DFT results

With HSE06, we obtain for ZnBa$_2$O$_2$Cl$_2$ (space group C2/m) a mean separation ⟨d⟩ between chlorine and its 12 closest neighbors of 3.470 Å.